First-principles data

Te replacing Sb (TeSb) in half-Heusler NbRuSb [F-43m] was studied in HSE06 hybrid DFT (remark: further charges may be stable), where its (+1/0) donor level above the valence band equals 1.02 eV and its donor ionization energy (+1/0) equals 0.00 eV.
The (011) surface of Hg3Bi4Sb2 [P-1] (ending in half a plane of Hg over Bi2Sb, pattern: 2 of 2 that end so) was studied in r2SCAN+rVV10, where its work function equals 4.2 eV.
Within HSE06 hybrid DFT, a native Hg interstitial (Hg(i)) in ordered Mg0.5Hg0.5Te [I-42d] (remark: further charges may be stable) is found to have a (+2/0) transition level above the valence band of 0.92 eV and a (+2/0) transition level below the conduction band of 0.71 eV.
The (001) facet of RhRuSi2Sr2 [P-4m2] (terminated by Sr over Si) was studied in r2SCAN meta-GGA, where its work of cleavage equals 34.3 meV Å⁻² and its scalar surface stress ½ Tr f (positive if tensile) equals 0.3 N/m.
A vacant Ga site (VGa) in ordered Ba0.5Ca0.5Ga2O4 [Imm2] was studied in HSE06 hybrid DFT, where its (+3/+2) triple donor level above the valence band equals 0.83 eV, its (+3/+2) triple donor level below the conduction band equals 4.10 eV, its (+2/+1) double donor level above the valence band equals 1.17 eV, its (+2/+1) double donor level below the conduction band equals 3.76 eV, its (+1/-1) transition level above the valence band equals 2.32 eV and its (+1/-1) transition level below the conduction band equals 2.61 eV.
Within r2SCAN meta-GGA, the (001) facet of Ag2CuF8Y [P-1] (terminated by a half-occupied layer of Cu over F) is found to have a Cu surface-atom displacement along the outward normal, referenced to the slab center of -0.31 Å.
The (101) facet of zircon-type thorium germanate (terminated by Th over 2 O, from the bulk band edges) was studied in r2SCAN meta-GGA, where its ionisation energy equals 5.3 eV.
The (110) facet of monoclinic MoO6Y2 (terminated by a half-occupied layer of O over O, O, Mo, 2 O, Y, a half-occupied layer of O and Y) was studied in r2SCAN meta-GGA, where its surface formation energy equals 0.9 J/m².
The (10-12) surface of LiTaO2 [P63/mmc] (ending in O over Ta) was studied in r2SCAN meta-GGA, where its surface formation energy equals 2.1 J/m².
Within HSE06 hybrid DFT, C on O's site next to interstitial F in monoclinic HfO2 [P21/c] (remark: C_O–F_i can rearrange into a lower defect) is found to have a total spin moment for q = 0 of 1 μ_B and a total spin moment for q = -3 of 0 μ_B.
A vacant O site (VO) in Ba2O5W [Pnma] (site 4a at 0 0 0) was studied in r2SCAN with HSE06 band edges (remark: further charges may be stable), where its (+2/+1) double donor level above the valence band equals 3.45 eV and its (+2/+1) double donor level below the conduction band equals 0.80 eV.
Within r2SCAN+rVV10 with HSE06 band edges, Nd replacing Ba (NdBa) in AsBa2BrSe3 [Pnma] (site 4c at 0.16 0.25 0.69) (remark: further charges may be stable; 4f levels left out) is found to have a (+1/-1) transition level above the valence band of 1.94 eV and a (+1/-1) transition level below the conduction band of 0.66 eV.
The (103) facet of B2Co2Nd [I4/mmm] (terminated by Co over NdB2) was studied in r2SCAN meta-GGA, where its work function equals 3.7 eV.
Within r2SCAN meta-GGA, the (0001) facet of C2Nb3Sn2V [P3m1] (terminated by Nb over C and V) is found to have a work function of 4.8 eV.
Within r2SCAN meta-GGA, a neutral vacant La site (VLa) in LaO6Y3 [C2] (site 2a at 0 0 0, La-rich) is found to have an E_f (unrelaxed) of 14.72 eV and a change in total magnetic moment of 1 μ_B.
A vacant O site (VO) in Al6O11Sr2 [Pnnm] (site 8h at 0.15 0.95 0.16) was studied in r2SCAN with HSE06 band edges (remark: further charges may be stable), where its number of unpaired electrons in the +2 charge state equals 0.00, its number of unpaired electrons in the +1 charge state equals 1 and its number of unpaired electrons in the 0 charge state equals 0.00.
Within r2SCAN+rVV10, CrSSe [P21/m] is found to have a minimum Cr–S interatomic distance of 2.32 Å and a minimum Cr–Se interatomic distance of 2.51 Å.
Within r2SCAN meta-GGA, hexagonal gadolinium indate is found to have a formation energy relative to the convex hull of 0.0 meV/atom, an energy of cohesion of 5.78 eV per atom and a density of 7.38 g cm⁻³.
The (001) facet of Ca3N3V [Cmcm] (terminated by Ca3N3V over Ca3N3V) was studied in r2SCAN meta-GGA, where its Ca surface-atom displacement along the outward normal, referenced to the slab center equals -0.06 Å, its V surface-atom displacement along the outward normal, referenced to the slab center equals 0.02 Å and its N surface-atom displacement along the outward normal, referenced to the slab center equals -0.10 Å.
The (100) facet of Ge2InLa2 [P4/mbm] (terminated by a half-occupied layer of In over Ge) was studied in r2SCAN meta-GGA, where its surface formation energy equals 0.8 J/m².
Within r2SCAN+rVV10 with HSE06 band edges, a Te-on-Cd antisite defect (TeCd) in ordered Mg0.75Cd0.25Te [P-4m2] is found to have a number of unpaired electrons in the +2 charge state of 0.00, a number of unpaired electrons in the +1 charge state of 1, a number of unpaired electrons in the 0 charge state of 0.00, a number of unpaired electrons in the -1 charge state of 1 and a number of unpaired electrons in the -2 charge state of 0.00.
A neutral Sr vacancy in Sr2MoO4 [Pbca] (Sr-rich) was studied in r2SCAN+U, where its defect formation enthalpy ΔH_f equals 4.6 eV.
Mg replacing Y (MgY) in perovskite GaO3Y [Pnma] (in the growth that favours it most) was studied in r2SCAN with HSE06 band edges, where its energy of formation for net charge +2 with the electron chemical potential at the VBM equals 1.28 eV, its energy of formation for net charge 0 with the electron chemical potential at the VBM equals 2.37 eV and its energy of formation for net charge -1 with the electron chemical potential at the VBM equals 3.42 eV.
Within r2SCAN meta-GGA, a random substitutional alloy of AlAs1−xNx (x = 0.077) [F-43m] is found to have a mixing energy of 74.2 meV/atom, an alloy interaction parameter of 2.090 eV per shared site, a density of 3.74 g cm⁻³ and a relative volume deviation from Vegard's law of -0.5 %.